{"formula": "Al5InN6(10-10)", "sg": "P31m", "case": "4.8 Å thick layer", "xc": "r2SCAN meta-GGA", "calculated band gap [eV]": 2.1}